First-principles data

Within DFT (r2SCAN), a neutral oxygen-site vacancy (next to 3 Ti and 1 V) in O5Ti2V (C2/c, No. 15) (32 atoms per supercell, pure elements as reference) is found to have a defect formation energy of 5.78 eV.

A neutral carbon self-interstitial in C7GeSi8 (F-43m, No. 216) (64 atoms per supercell, pure elements as reference) was studied in DFT (r2SCAN), where its defect formation energy equals 4.03 eV.

Within hybrid DFT (HSE06), a neutral aluminum-site vacancy (8-fold site) in Al5Ni4Ru (P4/m, No. 83) (30 atoms per supercell, pure elements as reference) (remark: doubtful: it includes the strain energy of another functional's geometry) is found to have a defect formation energy of 2.76 eV.

A neutral Sc vacancy (6-fold site) in CaMgSc4O8 (R3m) (28-atom cell, from the pure elements) was studied in hybrid DFT (HSE06) (remark: doubtful), where its defect formation energy equals 13.27 eV.

Within mBEEF, a neutral germanium-site vacancy in CaCo2GeSi (I4mm, No. 107) (25 atoms per supercell, pure elements as reference) (remark: doubtful: it includes the strain energy of another functional's geometry) is found to have a defect formation energy of 3.54 eV.

Within DFT (r2SCAN), a neutral potassium self-interstitial in ClF2GeK (P2_1/m, No. 11) (40 atoms per supercell, pure elements as reference) is found to have a defect formation energy of -0.05 eV.

Within vdW-DF2, a neutral bromine-site vacancy (3-fold site) in ordered Cs0.6Li0.4Br (Imm2, No. 44) (30 atoms per supercell, pure elements as reference) (remark: doubtful: it includes the strain energy of another functional's geometry) is found to have a defect formation energy of 4.54 eV.

A neutral Si-on-P antisite in Hf6Si2P (P31m) (54-atom cell, from the pure elements) was studied in DFT (r2SCAN), where its defect formation energy equals 1.11 eV.

Within PET-OMat-S (machine-learned potential), a neutral strontium-site vacancy in Ag2GaInSr (Imm2, No. 44) (25 atoms per supercell, pure elements as reference) is found to have a defect formation energy of 2.57 eV.

Neutral sulfur on the platinum site (6-fold site) in AgPt2S3 (P-3m1, No. 164) (36 atoms per supercell, pure elements as reference) was studied in hybrid DFT (HSE06) (remark: doubtful: it includes the strain energy of another functional's geometry), where its defect formation energy equals 2.99 eV.

Within hybrid DFT (HSE06), a neutral Ta-on-Zr antisite in ZrTaCo4 (F-43m) (24-atom cell, from the pure elements) (remark: doubtful: it includes the strain energy of another functional's geometry) is found to have a defect formation energy of -0.19 eV.

Within hybrid DFT (HSE06), a neutral Cu-on-Te antisite in CaLaCuSe2Te (Cmcm) (36-atom cell, from the pure elements) (remark: doubtful: it includes the strain energy of another functional's geometry) is found to have a defect formation energy of 4.25 eV.